According to DFT-r2SCAN, the (100) facet of TiNbGe2Si2 (C2) (8.5 Å thick film) has a density of electronic states g(E) within roughly 0.2 eV on either side of the Fermi level of 0.497 states/eV per atom.

According to GAM, the (110) facet of Co-Pt compound CoPt2 (I4/mmm) (9.6 Å thick film) has a density of electronic states g(E) within roughly 0.2 eV on either side of the Fermi level of 1.219 states/eV per atom, a spin polarization near the Fermi level of -64.58 % and a highest spin magnetic moment among all atomic sites of 2.209 μ_B.

At the DFT-PBEsol level, the (11-20) facet of Ca-La-Pt-In compound CaLaPt4In2 (P-6m2) (11.5 Å thick film) shows a density of electronic states g(E) within roughly 0.2 eV on either side of the Fermi level of 0.405 states/eV per atom.

At the DFT-PBEsol level, the (001) facet of titanium vanadium oxide (Ti3VO8) (Immm) (9.7 Å thick film) shows a density of electronic states g(E) within roughly 0.2 eV on either side of the Fermi level of 0.256 states/eV per atom, a spin polarization near the Fermi level of 77.42 % and a highest spin magnetic moment among all atomic sites of 1.375 μ_B.

At the DFT-HSE06 level, the (100) facet of lanthanum zirconium arsenide (LaZrAs) (P4/nmm) (10.4 Å thick film) shows a density of electronic states g(E) within roughly 0.2 eV on either side of the Fermi level of 0.552 states/eV per atom.

At the optPBE-vdW level, Hf5C4N (I4/m) shows a density of electronic states g(E) within roughly 0.2 eV on either side of the Fermi level of 0.152 states/eV per atom.

At the DFT-PBEsol level, the (101) facet of La-In compound La5In3 (I4/mcm) (5.5 Å thick film) shows a density of electronic states g(E) within roughly 0.2 eV on either side of the Fermi level of 1.298 states/eV per atom.

According to DFT-PBEsol, the (010) facet of Pt-Ni-Cu compound PtNi2Cu3 (Cm) (5.2 Å thick film) has a density of electronic states g(E) within roughly 0.2 eV on either side of the Fermi level of 1.129 states/eV per atom, a spin polarization near the Fermi level of -57.36 % and a highest spin magnetic moment among all atomic sites of 0.661 μ_B.

According to DFT-HSE06, a (110) film of ZrAg4 (about 14 Å thick ({210} on the underlying cubic axes), with Au for the outermost Ag) has a density of electronic states g(E) within roughly 0.2 eV on either side of the Fermi level of 0.295 states/eV per atom.

At the DFT-HSE06 level, a (001) surface slab of Ti-Co compound TiCo (approximately 8 Å thick, with Ir on the outermost Co sites) shows a density of electronic states g(E) within roughly 0.2 eV on either side of the Fermi level of 0.353 states/eV per atom.

According to HSEsol+SOC, the (100) facet of lutetium copper silicide (LuCu2Si2) (I4/mmm) (5.8 Å thick film) (remark: doubtful) has a density of electronic states g(E) within roughly 0.2 eV on either side of the Fermi level of 0.333 states/eV per atom.

According to optPBE-vdW, the (110) facet of Mg-Au-Zn compound Mg3Au2Zn2 (Cmmm) (11.9 Å thick film) has a density of electronic states g(E) within roughly 0.2 eV on either side of the Fermi level of 0.406 states/eV per atom.